Task: estimate the revPBE result for K₄Br₃Cl (#229) (remark: doubtful: it includes the strain energy of another functional's geometry).
Answer: mixing enthalpy with respect to Pm3̄m KCl and Pm3̄m KBr 4.536 meV/atom